First-principles data

Within DFT-LDA, PbSnSi2O8 (P2/m) (remark: doubtful: it includes the strain energy of another functional's geometry) is found to have an E_form of -2.1 eV/atom.
Within hybrid DFT (HSE06), BaTa2Se6 (barium tantalum selenide) (P-31m) is found to have an E_form of -1.1 eV/atom.
LaIrZn (P-6m2) was studied in hybrid DFT (HSE06), where its E_form equals -0.6 eV/atom.
Mo4Pd intermetallic (Fmmm) was studied in PET-OMat-S (machine-learned potential), where its E_form equals 0.0 eV/atom.
Within hybrid DFT (HSE06), SrRh3Ga2 intermetallic (P6/mmm) is found to have an E_form of -0.8 eV/atom.
Within DFT (PBEsol), Na3H3I2ClBr3 (Cm) is found to have an E_form of -0.9 eV/atom.
Within RPA@r²SCAN, CdMg2TeO6 (R3) is found to have an E_form of -2.0 eV/atom.
Within DFT (r2SCAN), MgHg2ZnTe4 (magnesium mercury zinc telluride) (P-4m2) is found to have an E_form of -0.5 eV/atom.
W3Ta4Mo5 (Imm2) was studied in SG4, where its E_form equals -0.1 eV/atom.
Within DFT (PBEsol), Y6AsPSe4 (C2/m) is found to have an E_form of -1.8 eV/atom.
Within DFT (r2SCAN), Ag2PbSiSTe3 (Cm) is found to have an E_form of -0.3 eV/atom.
Within DFT (r2SCAN), Cr4Mg (I4/m) is found to have an E_form of 0.6 eV/atom.
Within hybrid DFT (HSE06), Mo2TaNbC4 (molybdenum tantalum niobium carbide) (Pmmm) is found to have an E_form of -0.3 eV/atom.
Within PET-OMat-S (machine-learned potential), Sc2TiNbGe2 (scandium titanium niobium germanide) (P-4m2) is found to have an E_form of -0.7 eV/atom.
Gd3InO (gadolinium indium oxide) (P-4m2) was studied in DFT (PBEsol), where its E_form equals -1.5 eV/atom.
Within DFT (r2SCAN), ordered Hg0.8Cd0.2Te (I-4m2) is found to have an E_form of -0.3 eV/atom.
LaCuSnS3 (Ama2) was studied in DFT (r2SCAN) (remark: doubtful: it includes the strain energy of another functional's geometry), where its E_form equals -1.2 eV/atom.
Within DFT (r2SCAN), In2B3P3As2 (R3m) is found to have an E_form of 0.0 eV/atom.
MnSb2O6 (P-31m) was studied in DFT (PBEsol), where its E_form equals -1.4 eV/atom.
Within rVV10, Sn2GeSSe5 (P3m1) is found to have an E_form of -0.2 eV/atom.
Within DFT (r2SCAN), CaPd2Sn intermetallic (P4/mmm) is found to have an E_form of -0.7 eV/atom.
Within DFT (r2SCAN), Mg2SnSiO6 (R3) is found to have an E_form of -2.6 eV/atom.
Within DFT (r2SCAN), Na2S (sodium sulfide) (P42/mnm) is found to have an E_form of -1.2 eV/atom. As measured, Na2S (cubic, Fm-3m) has a formation enthalpy of -372 kJ/mol, or -1.29 eV/atom (298 K).
GaInZnSe2STe (P1) was studied in WC, where its E_form equals -0.5 eV/atom.